{"formula": "InCl", "sg": "Cmcm", "case": "ion: Cl, by: vacancy, directions: 3", "xc": "r²SCAN (on a learned potential's structures, which DFT didn't relax again where its forces were small, with any size correction from that potential's own relaxations)", "remark": "here with no correction for the supercell's size", "activation barrier for chlorine vacancy migration in three dimensions [eV]": 0.69}